DFT results

* HfTiSiGeO₈ [No. 119]: SevenNet-0 (machine-learned potential) (remark: without LO-TO splitting) top zone-centre optical mode 913 cm-1
* TaNb₃Co₈ [No. 156], spins antiparallel between neighbouring (11-20) planes: vdW-DF (remark: doubtful: it includes the strain energy of another functional's geometry) relative energy (reference: run with ferromagnetic initial moments) 1.04 meV per Co atom
* Ga5AlN6 [Cm]: HSE06 theoretical bandgap energy 3.60 eV
* PtNi₃Si₄ [No. 6], [010] axis strained uniaxially by -3%: PBE volume per atom 13.0 Å^3/atom
* ScNbVMo [Pm]: PBE minimum distance from Sc to its nearest neighbors 2.792 Å, distance from scandium to the furthest atom in its first coordination sphere 3.515 Å
* CsRbSc₂Se₄ [No. 12], [001] axis strained uniaxially by -1%: PBE volume per atom 28.8 Å^3/atom
* CoPd [No. 221], at the lattice parameters of CoFe: EAM (force field) incompressibility 362 GPa
* Hf₂Ag [No. 139]: PBEsol E_f -0.14 eV per atom
* Cu₂GaAlO₄ [No. 58], -4.5% (001) biaxial strain, out-of-plane dimension fixed: CHGNet 0.3.0 (machine-learned potential) strain energy Es 70.74 meV atom⁻¹, average of the two in-plane principal stresses (tension taken as positive) -25.46 GPa
* SbSe₃ [No. 123], +3.6% shear, axes [001] and [100]: PBE D(E) averaged from about 0.2 eV below to about 0.2 eV above EF 0.560 states/eV per atom
* matlockite-type BaFI [P4/nmm], -0.75% uniaxial strain along [110]: HSEsol theoretical minimum direct energy gap 5.005 eV
* CdZn₂O₃ [No. 44], (001) biaxial strain, ε = -0.75%: PBEsol distance from zinc to the furthest atom in its first coordination sphere 1.977 Å, lattice strain Δd/d0 of the (001) planes 1.191 %
* Ag₃Cu₂CoSn₂ [No. 160]: PBE magnetic moment per atom 0.18 μB/atom
* SnGeSe₂ [No. 26], (001) biaxial strain, ε = +1%: HSE06@PBE theoretical bandgap energy 1.18 eV
* AlN [No. 216], [111] axis strained uniaxially by -0.75%: MEAM (force field) strain energy Es 0.473 meV atom⁻¹, uniaxial normal stress (compression negative) -1.937 GPa
* PbBi2HfO6 [Pmm2]: TPSS direction-averaged hole mass mh (harmonic mean) 1.139 m_e